Calculated properties

DFT (r2SCAN) run on In8P3Sb5 in Cm, No. 8, Cm atomic arrangement with 42% mixed pairs finished: total energy with respect to the Cm configuration with 54% unlike-atom pairs = 4.884 meV atom⁻¹
B1WC run on CaCu2SiSe3Te in Cm, No. 8, Cm atomic arrangement with 44% mixed pairs (remark: doubtful: it includes the strain energy of another functional's geometry) finished: total energy with respect to the Cm configuration with 54% unlike-atom pairs = 10.18 meV atom⁻¹